Calculated properties

Task: estimate the r2SCAN+rVV10 result for the reaction Zn-O + H2 → Zn-H + H-O of one molecule with one Zn-O bond in InGaZnO4 in the amorphous state (at one 1.97 Å bond picked for a low transition state, with the attacked Zn bonded to 4 O, and the leaving O to 2 Zn and 2 In at angles of 84°, 113° and 166° to the bond, at the transition state) (remark: a learned potential made the glass; reducing the cations instead may be far more favourable).
Answer: atoms-in-molecules (AIM) charge on the Zn undergoing attack 1.27 e, Bader effective charge of the departing O atom -1.24 e, Bader charge on the attacking H atom of the molecule -0.28 e and partial charge (Bader) on the transferred H 0.30 e